| Crystal | Symmetry | Method | Average bond length from B to its 6 closest atoms [angstrom] |
|---|---|---|---|
| V₃BC | #63 | r2SCAN | 2.240 |
| Sc₂TaB₂ | #15 | r2SCAN | 2.369 |